KLiNb2O6 [R3m] (+0.8% biaxial strain in the (0001) plane) was studied in PBEsol, where its conduction-band effective mass equals 1.76 m_0.
Within PBEsol, ordered ScGa0.5Al0.5O3 [Cm, No. 8] (biaxially strained by +1.2% in the (100) plane) is found to have a conduction-band effective mass of 0.46 m_0.
Within vdW-DF-cx, GeO2Zn [Cm, No. 8] is found to have a conduction-band effective mass of 1.40 m_0.
cubic perovskite BaO3Ti (biaxially strained by +2% in the (001) plane) was studied in PBE, where its conduction-band effective mass equals 0.64 m_0. Measurements on unstrained BaO3Ti (P4mm) find an electron mass of 6.5 m_e.
Within LDA, PbSSeZn [P3m1, No. 156] is found to have a conduction-band effective mass of 0.64 m_0.
Within PBEsol, AlBa2O6Sb [P4/mmm, No. 123] is found to have a conduction-band effective mass of 0.23 m_0.
Na2CaH2Cl2 [P4/mmm] was studied in r2SCAN+rVV10, where its conduction-band effective mass equals 0.63 m_0.
YInN2 [R-3m] was studied in WC, where its conduction-band effective mass equals 0.17 m_0.
MgPbSeTe [P3m1, No. 156] (pressure: 4.5 GPa) was studied in PBEsol (remark: doubtful), where its conduction-band effective mass equals 0.43 m_0.
Within PBE, ordered Hf0.75Zr0.25O2 [Pmm2, No. 25] (biaxially strained by +3% in the (010) plane) (remark: doubtful) is found to have a conduction-band effective mass of 0.98 m_0.
NbAsO5 [P4/nmm] was studied in PBEsol, where its conduction-band effective mass equals 0.49 m_0.
Within GLLB-SC, GeO6Si2 [C222, No. 21] (biaxially strained by -1.5% in the (001) plane) is found to have a conduction-band effective mass of 0.59 m_0.